{"compound": "SiH(NMe2)3 adsorbed on Si(111), with one CH3 on each top Si atom", "system": "intact molecule, surface coverage 0.87 nm^-2", "method": "r2SCAN+rVV10", "d_min(H_ads···H_surf), nonbonded [Å]": 2.24}
{"compound": "Pt(MeCp)Me3 adsorbed on TiN(111), with a full layer of NH in the places of the next N", "system": "intact molecule, surface coverage 1.08 nm^-2", "method": "r2SCAN+rVV10", "remark": "an idealized termination", "d_min(H_ads···H_surf), nonbonded [Å]": 2.02}
{"compound": "trisilylamine adsorbed on amorphous SiO2 with 4.1 OH per nm²", "system": "intact molecule, surface coverage 0.69 nm^-2", "method": "r2SCAN+rVV10", "remark": "one small patch, and a learned potential made the glass; the surface is metastable, as it has a lower form", "d_min(H_ads···H_surf), nonbonded [Å]": 1.68, "largest Si-H bond length change upon adsorption [Å]": 0.014}
{"compound": "H₂O₂ adsorbate on dimerized Si₀.₅Ge₀.₅(100), 2×1 reconstruction, every dimer atom carrying exactly one H", "system": "intact molecule, surface coverage 0.82 nm^-2", "method": "r2SCAN+rVV10", "remark": "one random arrangement of the alloy; at best metastable, as a reacted form is lower in r2SCAN+rVV10", "d_min(H_ads···H_surf), nonbonded [Å]": 1.84, "largest O-H bond length change upon adsorption [Å]": 0.006, "largest change in oxygen-oxygen bond length on adsorption [Å]": -0.001}
{"compound": "C₂H₆ on NH-terminated θ-TaN(0001), a complete NH layer occupying the next N sites", "system": "intact molecule, surface coverage 1.12 nm^-2", "method": "r2SCAN+rVV10", "remark": "an idealized termination", "d_min(H_ads···H_surf), nonbonded [Å]": 2.16, "largest C-H bond length change upon adsorption [Å]": 0.002, "largest change in carbon-carbon bond length on adsorption [Å]": 0.001}
{"compound": "(benzene)(1,3-cyclohexadiene)ruthenium adsorbed on β-Si3N4(0001) with 6.0 F and 6.0 NH per nm²", "system": "coverage 0.67 per nm², intact", "method": "r2SCAN+rVV10", "d_min(H_ads···H_surf), nonbonded [Å]": 2.06, "largest Ru-C bond length change upon adsorption [Å]": 0.041, "largest change in carbon-carbon bond length on adsorption [Å]": 0.010}